DFT results

AlB3N4 [P-6m2]; r2SCAN+D4; volume 10.7 Å³/atom
tetragonal SrHfO3 [I4/mcm, No. 140]; r²SCAN; volume 13.7 Å³/atom